Task: estimate the CCSD(T)//ωB97X-D3(BJ) result for the gas-phase ion-pair formation e⁻ + SnH2(NH2) → SnH2⁺ (as loosely held pieces) + NH2⁻ + e⁻ (remark: not checked against measurements).
Answer: thermochemical threshold energy at 0 K 9.08 eV

Task: estimate the B2GP-PLYP-D3(BJ)//ωB97X-D3(BJ) result for the gas-phase dissociation ZrF4(OMe2) → ZrF4 + Me2O (remark: not checked against measurements).
Answer: bond dissociation energy at 0 K 0.93 eV

Task: estimate the DFT (PBEsol) result for Si-doped t-ZrO2 (P42/nmc, 6.25% Si on cation sites) (epitaxial constraint: polar phase (111), biaxial strain -2%, orientation of lowest energy for this phase, 1 SQS, Zr30Si2O64) (remark: the same calculation in r2SCAN+rVV10 missed its lab check; functionals disagree widely).
Answer: mean static permittivity (at fixed strain) 215.7, static permittivity normal to the film (at fixed strain, with its fourfold axis at about 55° to the film's normal) 362.2, lowest principal static permittivity (at fixed strain) 20.8, middle principal static permittivity (at fixed strain) 40.2 and highest principal static permittivity (at fixed strain) 585.9

Q: What does transition-state theory on r2SCAN+rVV10 give for the reaction Ru(dmbd)(CO)3 → Ru(dmbd)(CO)2* + CO* (Ru(dmbd)(CO)3 = tricarbonyl(2,3-dimethylbutadiene)ruthenium) at a full inhibitor layer of aniline (bound by aniline → C6H6N* + ½ H2; 1.9 per nm²) on bare Ru(0001) slab (supercell area 1.57 nm², p_gas = 10 Pa) (remark: not checked against measurements; from a constrained structure, not a true saddle; the rate leaves out the wait in a deeper state, so may be far too fast; the top may be a constrained point on the way into the layer; with estimated vibrations)?
A: The log10 of the net rate per site in s⁻¹, ignoring competing reactions (150 °C) is 2.5, the log10 of the net rate per site in s⁻¹, ignoring competing reactions (250 °C) is 1.5 and the log10 of the net rate per site in s⁻¹, ignoring competing reactions (350 °C) is 0.9.

Task: estimate the DD-PBE0 on HSE06 geometries result for La substituting for Zr in ordered Hf0.5Zr0.5O2 (space group Pc, No. 7) (polar orthorhombic phase, Hf and Zr in alternate (001) planes, charge +2, spin 3/2, about C1 symmetry, nucleus: Hf with 7 O at 2.02 to 2.32 Å, 5.11 Å from the atom with the most spin) (remark: a lower, rearranged state exists; the ground state is unsure; the defect's images may have set the spin's place).
Answer: net spin on the atom (in its Voronoi cell) -0.011 electrons

Task: estimate the r2SCAN-D4//ωB97X-D3(BJ) result for gaseous ZrClI (name: chloroiodozirconium) (remark: not checked against measurements; a ground state's spin is unsure).
Answer: adiabatic electron affinity 1.42 eV

Q: What does ωB97M-V without VV10//ωB97X-D3(BJ) give for gaseous CoO(OH) (name: hydroxooxocobalt) (remark: not checked against measurements)?
A: The mean static electronic polarizability is 5.65 Å³.

Q: What does r2SCAN-D4//ωB97X-D3(BJ) give for the gas-phase dissociative ionization e⁻ + PMe2(NHtBu) → PMe(NHtBu)⁺ + CH3 + 2 e⁻ (remark: not checked against measurements)?
A: The thermochemical threshold energy at 0 K is 8.88 eV.

Q: What does r2SCAN+rVV10 give for Si-doped t-Hf0.5Zr0.5O2 (P42/nmc, 3.12% Si on cation sites) (zero stress, one Zr16Hf15SiO64 special quasirandom structure (SQS)) (remark: not checked against measurements)?
A: The shortest edge of the pseudocubic cell is 5.056 Å, the middle edge of the pseudocubic cell is 5.058 Å and the longest edge of the pseudocubic cell is 5.185 Å.

Task: estimate the RPBE//rev-vdW-DF2 result for cod adsorbed on Rh(211) (cod: 1,5-cyclooctadiene) (remark: the same calculation in rev-vdW-DF2 missed its lab check).
Answer: adsorption energy (negative if bound) -0.95 eV and formation energy (against CH4(g) and H2(g)) 8.34 eV

Q: What does HSE06 on r2SCAN geometries give for an O atom (bonded to 1 In, 1 Ga and 1 Zn; 3.36 Å from the defect) at interstitial H (charge -1; as H on metal; nearest metals In at 1.7 Å, Ga at 2.8 Å, Ga at 3.5 Å and Zn at 3.7 Å) in low-density a-InGaZnO4 model with ρ = 4.75 g·cm⁻³ (remark: such values missed their lab check; a learned potential made the glass; usually not the lowest form at this charge; the sign means little, as η is near 1)?
A: The quadrupole coupling C_Q of ¹⁷O is -4.88 MHz.

Task: estimate the DFT (r2SCAN) result for an extra O atom in amorphous Ir45Ta55 (mean over cells) (remark: not checked against measurements; a site's energy may be too low, if the glass itself settled; a learned potential made the glass).
Answer: zero-point correction to the solution energy at the most stable site (from triplet O2 gas) 0.04 eV and zero-point correction to the activation energy of diffusion -0.02 eV